Crystal; Symmetry; Functional; Remark; ω_max(Γ) [1/cm]
Ge2CO2; I-4m2; PBE+D3; without LO-TO splitting; 765
TiSi (titanium monosilicide); Cmmm; PET-MAD-S 1.6 (machine-learned potential); without LO-TO splitting; 364